Simulation summary

We ran harmonic transition-state theory on optB88-vdW//rev-vdW-DF2 on Al(CH$_{3}$)$_{3}$Cl* + Cu* → Al(CH$_{3}$)$_{2}$Cl* + Cu(CH$_{3}$)* on Al-terminated θ-CuAl$_{2}$(001) (remark: the same calculation in rev-vdW-DF2 missed its lab check on barriers; the saddle is only one stage's, and another may be higher; DFT didn't follow the whole path) and found that its base-10 logarithm of the per-site reverse rate constant in s⁻¹ at 300 °C and unit coverages is 6.3.